compound, symmetry, theory, ionization energy [eV]
(100)-oriented K2HgGeTe4 surface, "I-42m, tetragonal", r²SCAN+rVV10, 5.43
(10-3)-oriented Ni9O10 surface, "P-1, triclinic", r²SCAN+U+rVV10, 5.45
(001)-oriented P4O3S6 surface, "P21/m, monoclinic", r²SCAN+rVV10, 7.04
(0001)-oriented ilmenite-type manganese metastannate surface, -, r²SCAN+U, 5.01